With rev-vdW-DF2, we obtain for Rh(100) with adsorbed SiHSiH (remark: an adsorbate has partly split) a shortest Si–Rh bond length between adsorbate and surface of 2.37 Å, a Si-H bond length of the adsorbed species of 1.50 Å and an intra-adsorbate Si–Si bond length of 2.88 Å.